Calculated properties

[r2SCAN+rVV10] NiAs-type magnesium selenide(20-23): E_surf = 0.79 J m⁻²
[r²SCAN] PbTa2(001) [#129]: E_surf = 0.17 J m⁻²
[r²SCAN] SnBeMg15Si15As24P8(-111) [#1] (remark: may be polar): E_surf = 0.87 J m⁻²
[r²SCAN] La2BaO4(001) [#63]: E_surf = 0.73 J m⁻²